DFT results

- Al(CH3)BrCl(ads) → AlBrCl(ads) + CH3(ads) on Al3Ta(110) with Al termination: harmonic transition-state theory on optB88-vdW//rev-vdW-DF2 (remark: the same calculation in rev-vdW-DF2 missed its lab check on barriers; the saddle has no imaginary mode on a rigid slab) decadic logarithm of the forward rate coefficient in s⁻¹ at 200 °C 3.8, decadic logarithm of the forward rate coefficient in s⁻¹ at 300 °C 5.3, decadic logarithm of the forward rate coefficient in s⁻¹ at 400 °C 6.3, common logarithm of the rate constant of the back reaction in s⁻¹ per site, at 300 °C and unit coverages 9.9, reactive sticking coefficient at 300 °C (log10) 0.0
- reaction SiC* → C* + Si* on Al-terminated γ-TiAl(110): harmonic transition-state theory on rev-vdW-DF2 (remark: this method missed its lab check on barriers) decadic logarithm of the forward rate coefficient in s⁻¹ at 200 °C 5.5, decadic logarithm of the forward rate coefficient in s⁻¹ at 300 °C 6.8, decadic logarithm of the forward rate coefficient in s⁻¹ at 400 °C 7.7, common logarithm of the rate constant of the back reaction in s⁻¹ per site, at 300 °C and unit coverages 11.2
- scission of surface-bound CHCO into surface-bound CH and CO on Rh(111): harmonic transition-state theory on rev-vdW-DF2 (remark: this method missed its lab check on barriers) decadic logarithm of the forward rate coefficient in s⁻¹ at 200 °C 11.0, decadic logarithm of the forward rate coefficient in s⁻¹ at 300 °C 11.4, decadic logarithm of the forward rate coefficient in s⁻¹ at 400 °C 11.7, common logarithm of the rate constant of the back reaction in s⁻¹ per site, at 300 °C and unit coverages 0.7
- reaction Ti(N(CH3)2)2Cl2* + H* → Ti(N(CH3)2)Cl2* + HN(CH3)2* on Si-terminated C54-TiSi2(111): harmonic transition-state theory on optB88-vdW//rev-vdW-DF2 (remark: the same calculation in rev-vdW-DF2 missed its lab check on barriers) log10(k_f/s⁻¹) at 200 °C, per site at unit coverages 0.6, log10(k_f/s⁻¹) at 300 °C, per site at unit coverages 3.0, log10(k_f/s⁻¹) at 400 °C, per site at unit coverages 4.6, common logarithm of the rate constant of the back reaction in s⁻¹ per site, at 300 °C and unit coverages 4.0
- the reaction MoCp(CO)(NO)* → MoCp(NO)* + CO* on Mo(110): harmonic transition-state theory on rev-vdW-DF2 (remark: this method missed its lab check on barriers) decadic logarithm of the forward rate coefficient in s⁻¹ at 200 °C 3.4, decadic logarithm of the forward rate coefficient in s⁻¹ at 300 °C 5.2, decadic logarithm of the forward rate coefficient in s⁻¹ at 400 °C 6.4, common logarithm of the rate constant of the back reaction in s⁻¹ per site, at 300 °C and unit coverages 11.4
- reaction Al(N(CH3)2)Cl2* → AlCl2* + N(CH3)2* on Al-terminated θ-CuAl2(001): harmonic transition-state theory on RPBE//rev-vdW-DF2 decadic logarithm of the forward rate coefficient in s⁻¹ at 200 °C 4.3, decadic logarithm of the forward rate coefficient in s⁻¹ at 300 °C 6.0, decadic logarithm of the forward rate coefficient in s⁻¹ at 400 °C 7.1, common logarithm of the rate constant of the back reaction in s⁻¹ per site, at 300 °C and unit coverages 8.2, reactive sticking coefficient at 300 °C (log10) -2.5
- conversion of adsorbed Mo(NH2)F5 to adsorbed Mo(HF)(NH)F4 on Mo/N-terminated β-Mo2N(001): harmonic transition-state theory on rev-vdW-DF2 (remark: this method missed its lab check on barriers; only an estimate, as no saddle converged; further bonds break past the saddle) decadic logarithm of the forward rate coefficient in s⁻¹ at 200 °C 2.5, decadic logarithm of the forward rate coefficient in s⁻¹ at 300 °C 4.6, decadic logarithm of the forward rate coefficient in s⁻¹ at 400 °C 6.0
- step with initial state cyclo[C(C(C)(CH2))CH(O)CHC(C)CHCH]* and final state cyclo[C(C(C)(CH2))CH(O)CC(C)CHCH]* + H* on Ru (0001): harmonic transition-state theory on optB88-vdW//rev-vdW-DF2 (remark: the same calculation in rev-vdW-DF2 missed its lab check on barriers) decadic logarithm of the forward rate coefficient in s⁻¹ at 200 °C -0.3, decadic logarithm of the forward rate coefficient in s⁻¹ at 300 °C 2.2, decadic logarithm of the forward rate coefficient in s⁻¹ at 400 °C 3.9, common logarithm of the rate constant of the back reaction in s⁻¹ per site, at 300 °C and unit coverages 8.6